We ran DFT (r2SCAN) on LiLa₂AuO₂Te₂ (space group P4̄m2, no. 115) ((001) biaxial strain, ε = -0.75%) and found that its perpendicular strain ε_⊥ along the (001) normal is 0.869 %. We ran DFT-PBEsol on Mg₃PbSe₄ (space group Pmmm, no. 47) (remark: without LO-TO splitting) and found that its highest optical phonon frequency at Γ is 251 cm^-1.